First-principles data

| Compound | Symmetry | Theory | Remark | Result |
|---|---|---|---|---|
| Cl6InNaNp | P-31c | r2SCAN+rVV10 | - | net spin moment 0.33 μ_B/atom |
| CdK2NpO6 | Fm-3m | r²SCAN | - | atomic volume 15.1 Å³ per atom |
| MgIn12Sn6 | R-3 | r²SCAN | - | number of electrons in occupied 5s states per In atom 1.3; DOS-weighted average of E − E_F over occupied In 5s states -4.79 eV; number of electrons in occupied 5p states per In atom 1.8; DOS-weighted average of E − E_F over occupied In 5p states -3.56 eV; number of electrons in occupied 5s states per Sn atom 1.6; DOS-weighted average of E − E_F over occupied Sn 5s states -6.76 eV |
| Cl6HfNi | P-31c | r2SCAN+U+rVV10 | - | absolute value of the spin moment μ_S at the Ni site (SOC included) 1.67 Bohr magnetons |
| Mn2Cm3Sb3O14 | R-3m | r2SCAN+U | - | total magnetic moment 7 μB per formula unit; magnetic polarization J 0.29 T |
| Ba2BiGe2 | Cmmm | r2SCAN+rVV10 | - | interband contribution to ε_2 at 0.5 eV 29; interband contribution to ε_2 at 0.75 eV 15; interband contribution to ε_2 at 1 eV 20; interband contribution to ε_2 at 1.25 eV 17; interband contribution to ε_2 at 1.5 eV 15; interband contribution to ε_2 at 2 eV 12 |
| Br4LiMn | P2/m | r2SCAN+U+rVV10 | - | computed band gap of the insulating spin channel 3.27 eV |
| Fe3SnGe2 | P6/mmm | r²SCAN | - | d ln M/d ln V 1.03; inverse volume compressibility 115 GPa |
| CuGe3Pd4Sr2 | P-4m2 | r²SCAN | - | hyperbolic window width 0.00 eV; mean imaginary dielectric constant ε₂ due to interband transitions at wavelengths of 800 to 2500 nm 32 |
| Pd12Sb3Ti | P4/mmm | r²SCAN | - | D(E_F) 0.65 per eV per atom |
| Co5Pt | P4/mmm | r²SCAN | - | magnetic polarization J 1.63 T; spin polarisation at the Fermi level -65 % |
| Hf2Rh9Sn | P4/mmm | r²SCAN | - | real part of the dielectric function at 633 nm -14; ε_2 at 633 nm 23 |
| BaNiO8Ru2 | C2/m | r2SCAN+U shifted to the HSE06 gap | - | index of refraction at 589 nm along a principal axis tilted 28° from a 2.25; n (E ∥ b, λ = 589 nm) 2.41; refractive index at 589 nm at 34° to the c axis 2.42 |
| V4MoSe9S | R3m | r2SCAN+rVV10 | - | elastic tensor component C11 156 GPa; elastic tensor component C12 48.5 GPa; elastic tensor component C13 12.1 GPa; elastic tensor component C33 42.4 GPa; elastic tensor component C44 12.1 GPa; elastic tensor component C14 -3.0 GPa |
| Ag5Cl8Cu | I-4 | HSE06 | - | computed bandgap 0.00 eV |
| Cd2Ge3O8 | C2/m | r²SCAN | - | average Cd Bader charge 1.39 e; average Ge Bader charge 2.51 e; average O Bader charge -1.29 e |
| Hg2Nb2O7 pyrochlore | - | r²SCAN | - | CBM effective mass 0.27 m_0 |
| C14H8I2 | C2/c | r2SCAN+rVV10 | - | shortest C–H bond length 1.08 Å; d_NN(C–C) 1.37 Å; shortest C–I bond length 2.11 Å |
| AgCuS2Tl2 | Ibam | r2SCAN+SOC | - | spin-orbit-induced spin splitting in the valence band 0.00 meV; spin-splitting parameter α of the valence band 0.00 eV Å; spin-orbit-induced spin splitting in the conduction band 0.00 meV; conduction band spin splitting parameter α_c 0.00 eV Å |
| CsGePuTe3 | P21/m | r2SCAN+rVV10 | - | magnetic polarization J 0.25 T |
| IrMoTi3 | Cmcm | r²SCAN | metallic, and in good metals electrons carry most of the heat | K/G 2.06; compressional wave velocity 5.67 km s⁻¹; transverse sound velocity 3.08 km s⁻¹; average speed of sound 3.43 km s⁻¹; Debye temperature 409 K; minimum phonon thermal conductivity 1.1 W/(m·K) |
| Cd2ClH3O3 | Pnma | r²SCAN | - | CBM effective mass 0.38 m_0 |
| LaMo6S4Se4 | P1 | r²SCAN | - | average atomic basin volume of lanthanum from Bader analysis 21.9 Å^3; average atomic basin volume of molybdenum from Bader analysis 13.7 Å^3; average atomic basin volume of selenium from Bader analysis 26.1 Å^3; average atomic basin volume of sulfur from Bader analysis 23.2 Å^3 |
| Th2Zn | I4/mcm | r²SCAN | - | plasma frequency ω_p 4.13 eV; root mean square (RMS) electron velocity on the Fermi surface 4.38 ×10⁵ m/s; ρλ 13.7 ×10⁻¹⁶ Ω m²; ħω_p,min 3.77 eV; largest intraband plasma frequency 4.77 eV; electrical resistivity times electron mean free path (ρ·λ) for transport along the best axis 11.0 ×10⁻¹⁶ Ω m² |